{"formula": "Bi1 Nb2 S6", "sg": "C2/m, no. 12", "xc": "DFT-PBEsol", "average DOS within approximately ±0.2 eV of the Fermi level [states/eV per atom]": 0.226}
{"formula": "Y2OsPt3Si4", "sg": "P-4m2", "case": "-1.2% biaxial strain in the (001) plane", "xc": "DFT-PBEsol", "theoretical band gap E_g [eV]": 0.00}